Simulation summary

r2SCAN+rVV10//rev-vdW-DF2 run on elementary step CHOH* + * → COH* + H* on Mo(321) (remark: the same calculation in rev-vdW-DF2 missed its lab check) finished: barrier height from the adsorbed reactant to the transition state = 0.26 eV
rev-vdW-DF2 run on the reaction Ru(PhEt)(chd)* → Ru(cyclo[CH2CHCHCHCHCH])(PhEt)* + H* on Ru(0001) precovered with 3.8 NH per nm², 1.59 nm² cell, PhEt: ethylbenzene, chd: 1,3-cyclohexadiene (remark: this method missed its lab check on clean surfaces' barriers) finished: barrier height from the adsorbed reactant to the transition state = 1.08 eV, transition-state energy relative to that on the clean surface, both referenced to the gas phase = 0.54 eV